Zn3Sn3As4 (#111) by GGA-PBE => cell parameter a 6.454 Å, unit cell dimension c 6.380 Å, volumetric mass density 5.324 g/cm3, mean NN distance 2.711 Å, minimum first-shell distance around Zn 2.590 Å, largest Zn–ligand distance in the first coordination shell 2.640 Å
Ba2ZnGe2O7 (P-421m) by r²SCAN => cell parameter a 8.372 Å, unit cell dimension c 5.573 Å, volumetric mass density 5.079 g/cm3, mean NN distance 1.924 Å
Cu (Fm-3m) by GGA-PBEsol => cell parameter a 3.576 Å, volumetric mass density 9.229 g/cm3, mean NN distance 2.529 Å [expt.: a = 3.61 Å (fcc, 298 K), density = 8.89 g/cm³ (fcc, 293 K)]
ReMo3S5Se3 (#156), +3% uniaxial strain along [1-100] by PBE+D3(BJ) => cell parameter a 3.278 Å, unit cell dimension c 24.33 Å, volumetric mass density 6.515 g/cm3, mean NN distance 2.438 Å, minimum first-shell distance around Mo 2.405 Å, largest Mo–ligand distance in the first coordination shell 2.545 Å
rock-salt BiSe, at 1 GPa by GGA-PBE => cell parameter a 6.126 Å, volumetric mass density 8.319 g/cm3, mean NN distance 3.063 Å, minimum first-shell distance around Bi 3.063 Å, largest Bi–ligand distance in the first coordination shell 3.063 Å, relative volume variation -1.770 % [expt.: BiSe (halite, Fm-3m) at ambient pressure: a = 5.99 Å (298 K); BiSe (hexagonal, P-3m1) at ambient pressure: density = 8.4 g/cm³]
CuAuO (#67), at 6 GPa by DFT-LDA => cell parameter a 5.914 Å, b-axis lattice constant 7.169 Å, unit cell dimension c 3.838 Å, volumetric mass density 11.29 g/cm3, mean NN distance 1.864 Å, minimum first-shell distance around O 1.792 Å
ordered PdGe0.5Si0.5 (#4) by GGA-PBEsol => cell parameter a 4.952 Å, b-axis lattice constant 4.706 Å, unit cell dimension c 5.153 Å, volumetric mass density 8.726 g/cm3, mean NN distance 2.480 Å, cell angle beta (conventional cell) 96.39 deg
Ga2InSb3 (#44) by GGA-PBE => cell parameter a 4.479 Å, b-axis lattice constant 13.45 Å, unit cell dimension c 6.351 Å, volumetric mass density 5.380 g/cm3, mean NN distance 2.713 Å
Ga2In2Sb3P (#160), +1% biaxial strain in the (0001) plane by GGA-PBE => cell parameter a 4.474 Å, unit cell dimension c 43.41 Å, volumetric mass density 5.066 g/cm3, mean NN distance 2.673 Å, minimum first-shell distance around P 2.577 Å, largest P–ligand distance in the first coordination shell 2.654 Å
V3Ta2Si (#194), +1.5% biaxial strain in the (0001) plane by r²SCAN => cell parameter a 4.995 Å, unit cell dimension c 8.246 Å, volumetric mass density 10.12 g/cm3, mean NN distance 2.612 Å, minimum first-shell distance around Ta 2.922 Å, largest Ta–ligand distance in the first coordination shell 3.117 Å
CaCdZn (Ima2), +3% biaxial strain in the (001) plane by GGA-PBE => cell parameter a 4.928 Å, b-axis lattice constant 8.256 Å, unit cell dimension c 7.346 Å, volumetric mass density 4.842 g/cm3, mean NN distance 2.918 Å, minimum first-shell distance around Cd 2.811 Å
LaGaO3 (I4/mcm), at 9 GPa by GGA-PBE => cell parameter a 5.430 Å, unit cell dimension c 7.830 Å, volumetric mass density 7.383 g/cm3, mean NN distance 2.062 Å, average distance from the La site to its 4 nearest neighbors 2.465 Å [expt.: LaGaO3 (perovskite, Pnma) at ambient pressure: density = 7.208 g/cm³ (from unit-cell volume)]